Simulation summary

We ran r²SCAN+D3(BJ) on a nanosheet of Mg<sub>4</sub>I<sub>5</sub>Br<sub>3</sub> (space group #8) (2-layer) and found that its cleavage energy E<sub>cl</sub> is 0.19 J m-2.

When GeCO<sub>4</sub> (space group #9) is calculated with MACE-MPA-0 (machine-learned potential), the θ<sub>D</sub>^el is 384.2 K.

When NbNaO3 (Pbcm) is measured, the band gap is 3.48 eV. When ilmenite NbNaO<sub>3</sub> is calculated with HSE06@PBE, the calculated band gap is 6.05 eV.

We ran PBEsol on a (100) slab of ZnMg<sub>4</sub>O<sub>5</sub> (roughly 13 Å in thickness, a {211} face of the cubic parent, outermost magnesium substituted with tin) and found that its mean nearest-neighbour (NN) spacing is 2.034 Å, its thickness between the outermost atoms is 12.52 Å and its first-neighbor distance from a substitutional site to the film's host atoms is 2.105 Å.

We ran PBEsol on the (11-20) surface plane of Ga<sub>3</sub>AsSb<sub>2</sub> (space group #156) (t<sub>film</sub> = 6.3 Å) and found that its ionization energy is 4.76 eV.

When the (111) surface plane of diamond cubic Si (space group #227) (H-terminated 12.6 Å slab) is calculated with PW91, the CBM depth below vacuum is 3.83 eV.

When TiZrN<sub>2</sub> (space group #59) is calculated with PBEsol, the DOS within ~0.2 eV of E<sub>F</sub> is 0.373 states/eV per atom.

We ran PBE on Al3Co (space group Pm-3m) and found that its volume per atom is 13.7 A^3/atom.

We ran PBE on a (111) slab of Co (thickness ≈ 14 Å, Rh substituted for the outermost Co) and found that its DOS within ~0.2 eV of E<sub>F</sub> is 1.268 states/eV per atom, its degree of spin polarisation around E<sub>F</sub> is -45.60 % and its maximum atom-resolved spin moment is 1.806 Bohr magnetons.

We ran HSE06@PBE on the (110) surface plane of Al<sub>2</sub>PAs (space group #31) (t<sub>film</sub> = 13.6 Å) and found that its calculated minimum direct band gap is 2.471 eV.

When Hg<sub>7</sub>S<sub>2</sub>Te<sub>5</sub> (space group #8) is calculated with MACE-MPA-0+D3(BJ) (machine-learned potential), the B<sub>0</sub> is 39 GPa.

When Si0.5Ge0.5 (alloy, amorphous) is measured, the optical gap is 1.45 eV (film, hydrogenated a-Si,Ge:H, about 50 at.% Ge, glow discharge, Tauc plot). When a gallium-for-silicon substitution (next to 4 Si) in SiGe (space group #187) (site fraction 1/36) is calculated with PBE, the calculated energy gap between occupied and unoccupied states is 0.000 eV and the calculated width of the largest electronic gap close to E<sub>F</sub> is 0.213 eV.